Compound	Symmetry	System	Functional	Remark	Result
GaP	-	In-for-Ga substitution (In_Ga), neutral	PBEsol (partly with r²SCAN force constants) + T-matrix and Boltzmann transport	the same calculation in r2SCAN missed its lab check	defect density required to reduce the lattice thermal conductivity by 10% at 300 K 4e+18 per cm³; defect density required to reduce the lattice thermal conductivity by 50% at 300 K 1e+20 per cm³
AlN	-	Cl-for-N substitution (Cl_N), charge +2, no free-carrier scattering, averaged over directions	HSE06 (partly with r²SCAN force constants) + T-matrix and Boltzmann transport	the same calculation in r2SCAN missed its lab check on dopants that give free carriers; the defect's scattering is probably a little low	defect density required to reduce the lattice thermal conductivity by 10% at 300 K 5.6e+18 per cm³; defect density required to reduce the lattice thermal conductivity by 50% at 300 K 9.5e+19 per cm³
InP	-	Mg at an interstitial site (Mg_i), charge +2, no free-carrier scattering	r²SCAN + T-matrix and Boltzmann transport	this method missed its lab check on dopants that give free carriers; the defect's scattering is probably a little low	defect density required to reduce the lattice thermal conductivity by 10% at 300 K 6e+18 per cm³; defect density required to reduce the lattice thermal conductivity by 50% at 300 K 8.6e+19 per cm³
Si	-	Mg at an interstitial site (Mg_i), charge +2, no free-carrier scattering	HSE06 (partly with r²SCAN force constants) + T-matrix and Boltzmann transport	the same calculation in r2SCAN missed its lab check on dopants that give free carriers	defect density required to reduce the lattice thermal conductivity by 10% at 300 K 1.9e+19 per cm³; defect density required to reduce the lattice thermal conductivity by 50% at 300 K 3.6e+20 per cm³
ZnInGaO4	R3m	P on Ga's site, ordered model, charge +2, no free-carrier scattering, averaged over directions	HSE06 (partly with r²SCAN force constants) + T-matrix and Boltzmann transport	the same calculation in r2SCAN missed its lab check on dopants that give free carriers; the defect's scattering is probably a little low; the real, disordered material conducts heat much less well	defect density required to reduce the lattice thermal conductivity by 10% at 300 K 5.3e+19 per cm³
zinc-blende Ge0.5Si0.5	-	Ta-for-Si substitution (Ta_Si), ordered model, charge +1, Ta relaxed off the site, like an interstitial beside a vacancy, no free-carrier scattering	PBEsol (partly with r²SCAN force constants) + T-matrix and Boltzmann transport	the same calculation in r2SCAN missed its lab check on dopants that give free carriers; from a small supercell, whose images affect the defect strongly; the real, disordered material conducts heat much less well; the force constants are rough	defect density required to reduce the lattice thermal conductivity by 10% at 300 K 8.9e+17 per cm³; defect density required to reduce the lattice thermal conductivity by 50% at 300 K 1.4e+19 per cm³
β-Si3N4	P63/m	P-for-Si substitution (P_Si), charge +1, no free-carrier scattering, averaged over directions	r²SCAN + T-matrix and Boltzmann transport	this method missed its lab check on dopants that give free carriers; the defect's scattering is probably a little low; this method makes the pure crystal's conductivity far too high; a defect's relative effect may be much too large	defect density required to reduce the lattice thermal conductivity by 10% at 300 K 1.3e+20 per cm³
rutile SnO2	P42/mnm	Ti on Sn's site, neutral, averaged over directions	PBEsol (partly with r²SCAN force constants) + T-matrix and Boltzmann transport	the same calculation in r2SCAN missed its lab check	defect density required to reduce the lattice thermal conductivity by 10% at 300 K 9.6e+19 per cm³
wurtzite BeO	-	F at an interstitial site (F_i), charge -1, no free-carrier scattering, averaged over directions	r²SCAN + T-matrix and Boltzmann transport	this method missed its lab check on dopants that give free carriers; the defect's scattering is probably a little low	defect density required to reduce the lattice thermal conductivity by 10% at 300 K 5e+18 per cm³; defect density required to reduce the lattice thermal conductivity by 50% at 300 K 5.9e+19 per cm³
MgO	-	H-for-O substitution (H_O), charge +1, no free-carrier scattering	PBEsol (partly with r²SCAN force constants) + T-matrix and Boltzmann transport	the same calculation in r2SCAN missed its lab check on dopants that give free carriers; the defect's scattering is probably a little low	defect density required to reduce the lattice thermal conductivity by 10% at 300 K 9.6e+19 per cm³
α-Al2O3	R-3c	vacancy on O's site, charge +2, no free-carrier scattering, averaged over directions	r²SCAN + T-matrix and Boltzmann transport	this method missed its lab check on dopants that give free carriers; the defect's scattering is probably a little low; a lower structure may have been missed; this charge state may not be the stable one	defect density required to reduce the lattice thermal conductivity by 10% at 300 K 5e+19 per cm³; defect density required to reduce the lattice thermal conductivity by 50% at 300 K 7.4e+20 per cm³
BN	F-43m	C on N's site, charge -1, no free-carrier scattering	r²SCAN + T-matrix and Boltzmann transport	this method missed its lab check on dopants that give free carriers; the defect's scattering is probably a little low	defect density required to reduce the lattice thermal conductivity by 10% at 300 K 6.5e+20 per cm³
C	Fd-3m	substitutional Re (Re_C), charge -1, no free-carrier scattering	PBEsol (partly with r²SCAN force constants) + T-matrix and Boltzmann transport	the same calculation in r2SCAN missed its lab check on dopants that give free carriers; from a small supercell, whose images affect the defect strongly	defect density required to reduce the lattice thermal conductivity by 10% at 300 K 1.2e+18 per cm³; defect density required to reduce the lattice thermal conductivity by 50% at 300 K 1.7e+19 per cm³
alpha-Ga2O3	-	vacancy on the O sublattice, charge +2, no free-carrier scattering, averaged over directions	HSE06 (partly with r²SCAN force constants) + T-matrix and Boltzmann transport	the same calculation in r2SCAN missed its lab check on dopants that give free carriers; the defect's scattering is probably a little low; the change in the bonds probably reaches beyond the atoms calculated; a lower structure may have been missed; this charge state may not be the stable one	defect density required to reduce the lattice thermal conductivity by 10% at 300 K 6.3e+19 per cm³; defect density required to reduce the lattice thermal conductivity by 50% at 300 K 9.2e+20 per cm³
zinc-blende BAs	-	vacancy on the As sublattice, charge +1, no free-carrier scattering	r²SCAN + T-matrix and Boltzmann transport	this method missed its lab check on dopants that give free carriers; a lower structure may have been missed; this charge state may not be the stable one	defect density required to reduce the lattice thermal conductivity by 10% at 300 K 2.7e+17 per cm³; defect density required to reduce the lattice thermal conductivity by 50% at 300 K 2.8e+18 per cm³
GaAs	-	Nb-for-Ga substitution (Nb_Ga), neutral, 2 unpaired electrons	HSE06 (partly with r²SCAN force constants) + T-matrix and Boltzmann transport	the same calculation in r2SCAN missed its lab check; leaves out scattering by the defect's spin or reorientation; from a small supercell, whose images affect the defect strongly	defect density required to reduce the lattice thermal conductivity by 10% at 300 K 2e+19 per cm³; defect density required to reduce the lattice thermal conductivity by 50% at 300 K 3.5e+20 per cm³
InAs	-	Fe-for-In substitution (Fe_In), neutral, 5 unpaired electrons	r²SCAN + T-matrix and Boltzmann transport	this method missed its lab check; leaves out scattering by the defect's spin or reorientation; the host's gap nearly or wholly closes in this functional	defect density required to reduce the lattice thermal conductivity by 10% at 300 K 3.4e+19 per cm³; defect density required to reduce the lattice thermal conductivity by 50% at 300 K 5.2e+20 per cm³
4H-SiC	P63mc	Ba-for-Si substitution (Ba_Si), 4H polytype, quasi-cubic (k) Si site, charge -2, no free-carrier scattering, averaged over directions	PBEsol (partly with r²SCAN force constants) + T-matrix and Boltzmann transport	the same calculation in r2SCAN missed its lab check on dopants that give free carriers; the defect's scattering is probably a little low; from a small supercell, whose images affect the defect strongly	defect density required to reduce the lattice thermal conductivity by 10% at 300 K 1.5e+18 per cm³; defect density required to reduce the lattice thermal conductivity by 50% at 300 K 2.6e+19 per cm³
c-BP	-	Sn-for-P substitution (Sn_P), charge -1, no free-carrier scattering	HSE06 (partly with r²SCAN force constants) + T-matrix and Boltzmann transport	the same calculation in r2SCAN missed its lab check on dopants that give free carriers	defect density required to reduce the lattice thermal conductivity by 10% at 300 K 1e+18 per cm³; defect density required to reduce the lattice thermal conductivity by 50% at 300 K 2.7e+19 per cm³
monoclinic ZrO2	-	In-for-Zr substitution (In_Zr), charge -1, no free-carrier scattering, averaged over directions	PBEsol (partly with r²SCAN force constants) + T-matrix and Boltzmann transport	the same calculation in r2SCAN missed its lab check on dopants that give free carriers; the defect's scattering is probably a little low; the host's anharmonic force constants fit less well than usual	defect density required to reduce the lattice thermal conductivity by 10% at 300 K 1.7e+20 per cm³
ZnO	-	Ca-for-Zn substitution (Ca_Zn), neutral, averaged over directions	PBEsol (partly with r²SCAN force constants) + T-matrix and Boltzmann transport	the same calculation in r2SCAN missed its lab check	defect density required to reduce the lattice thermal conductivity by 10% at 300 K 4.2e+19 per cm³; defect density required to reduce the lattice thermal conductivity by 50% at 300 K 7.1e+20 per cm³
rutile GeO2	-	vacancy on the Ge sublattice, charge -4, no free-carrier scattering, averaged over directions	PBEsol (partly with r²SCAN force constants) + T-matrix and Boltzmann transport	the same calculation in r2SCAN missed its lab check on dopants that give free carriers; the defect's scattering is probably a little low; the change in the bonds probably reaches beyond the atoms calculated; a lower structure may have been missed; this charge state may not be the stable one	defect density required to reduce the lattice thermal conductivity by 10% at 300 K 1.5e+19 per cm³; defect density required to reduce the lattice thermal conductivity by 50% at 300 K 2.1e+20 per cm³
AlAs	-	Cu-for-Al substitution (Cu_Al), charge -2, no free-carrier scattering	r²SCAN + T-matrix and Boltzmann transport	this method missed its lab check on dopants that give free carriers; the defect's scattering is probably a little low	defect density required to reduce the lattice thermal conductivity by 10% at 300 K 3.9e+18 per cm³; defect density required to reduce the lattice thermal conductivity by 50% at 300 K 5.9e+19 per cm³
InN	-	Al-for-In substitution (Al_In), neutral, averaged over directions	HSE06 (partly with r²SCAN force constants) + T-matrix and Boltzmann transport	the same calculation in r2SCAN missed its lab check	defect density required to reduce the lattice thermal conductivity by 10% at 300 K 6.7e+18 per cm³; defect density required to reduce the lattice thermal conductivity by 50% at 300 K 1.3e+20 per cm³
monoclinic HfO2	-	C-for-Hf substitution (C_Hf), neutral, C relaxed off the site, like an interstitial beside a vacancy, averaged over directions	HSE06 (partly with r²SCAN force constants) + T-matrix and Boltzmann transport	the same calculation in r2SCAN missed its lab check; the host's anharmonic force constants fit less well than usual	defect density required to reduce the lattice thermal conductivity by 10% at 300 K 2.4e+19 per cm³; defect density required to reduce the lattice thermal conductivity by 50% at 300 K 3.5e+20 per cm³
GaN	-	Cr-for-Ga substitution (Cr_Ga), charge +1, 2 unpaired electrons, no free-carrier scattering, averaged over directions	HSE06 (partly with r²SCAN force constants) + T-matrix and Boltzmann transport	the same calculation in r2SCAN missed its lab check on dopants that give free carriers; the defect's scattering is probably a little low; leaves out scattering by the defect's spin or reorientation; the change in the bonds probably reaches beyond the atoms calculated; from a small supercell, whose images affect the defect strongly	defect density required to reduce the lattice thermal conductivity by 10% at 300 K 3.7e+19 per cm³; defect density required to reduce the lattice thermal conductivity by 50% at 300 K 7.9e+20 per cm³